At the DFT-HSE06 level, a Nb substitutional on Si (NbSi) in Ni3Si [Pm-3m, cubic] (1 in 8) shows a density of states within about 0.4 eV of the Fermi level of 0.250 states/eV per atom. According to r2SCAN+rVV10, MoPO4 [Cmcm] (remark: not the ground state) has a largest spin moment on one atom of 1.982 μB. According to SevenNet-l3i5 (machine-learned potential), a Co substitutional on Ni (CoNi) (site 1 of 2) in G-phase Ti6Ni7Al16 (1 in 7) has a substitution energy of -0.11 eV. At the DFT-r2SCAN level, the CoAl3 (0001) surface [P6_3/mmc, hexagonal] (7.5 Å film) shows a work function of 3.57 eV.